DD-PBE0 on HSE06 geometries predicts that a tin dopant on a hafnium site adjacent to a silicon dopant on a hafnium site (Sn_Hf–Si_Hf) in baddeleyite-type HfO2 (charge +1, spin 1/2, about C1 symmetry, nucleus: Hf with 7 O at 2.02 to 2.28 Å, 2.15 Å from the atom with the most spin) has a net spin on the atom (in its Voronoi cell) of -0.004 electrons. HSE06-D3(BJ)//r2SCAN+rVV10 with a ωB97M-V cluster correction predicts that the reaction B-O-H* + Ti(OMe)4 → B-O-Ti(OMe)3* + MeOH (next cycle's ligand exchange; following O-H* + BCl3 → O-BCl2* + HCl and then O-BCl2* + H2O → O-BCl(OH)* + HCl and then O-BCl(OH)* + H2O → O-B(OH)2* + HCl; the grafted B is bonded to one O of the surface) on (101) surface of α-cristobalite SiO2 with 4.9 Q³ silanols per nm² (1.63 nm² supercell) (remark: r2SCAN+rVV10 missed its lab check on barriers) has an activation barrier (from the adsorbed state) of 0.62 eV, a transition-state energy (relative to the separated reactants) of -0.68 eV, a reverse barrier (from the adsorbed products) of 0.54 eV and an overall barrier (largest rise from any state to a later one, desorption included) of 0.76 eV.